zirconium tritelluride (ZrTe3) (P4/mmm)
functional: MACE-MPA-0 (machine-learned potential)
lowest optical phonon at the zone centre (negative if imaginary): -42.01 cm⁻¹

Hf3VTe8 (R-3m)
functional: PBEsol+DMFT
largest lasting moment of a d shell in the paramagnet: 1.961 μB
largest instantaneous moment of a d shell: 2.515 μB
mass enhancement of the quasiparticles: 2.710

FrCrF6 (R-3m), in the ferromagnetic phase
functional: r2SCAN
volume: 18.0 Å³/atom

Nb2AlC MAX phase (P63/mmc), +3.6% uniaxial strain along [11-20], other dimensions held
functional: AM05
density of states within about 0.2 eV of the Fermi level: 0.419 states/eV per atom

Sn3HfS3Se5 (P3m1), +2% equibiaxial strain in (0001)
functional: r2SCAN+rVV10
lattice constant a: 3.827 Å
lattice constant c: 24.12 Å
density: 5.567 g/cm³
mean distance to the nearest neighbour: 2.658 Å
shortest distance from S to its first shell of neighbours: 2.571 Å
longest distance from S to its first shell of neighbours: 2.624 Å

Cu2HgTiS4 (I-42m), +2.25% strain applied along the [100] axis
functional: HSE06
lattice constant c: 10.63 Å
density: 5.107 g/cm³
mean distance to the nearest neighbour: 2.325 Å
shortest distance from Hg to its first shell of neighbours: 2.559 Å
longest distance from Hg to its first shell of neighbours: 2.559 Å
mean transverse strain: -0.935 %

Al3BN4 (Imm2)
functional: PBEsol
volume: 9.4 Å³/atom

ordered LaP0.8Sb0.2 (C2/m), +1% equibiaxial strain in (001)
functional: PBEsol
longest distance from Sb to its first shell of neighbours: 3.179 Å
strain normal to the (001) plane: -0.711 %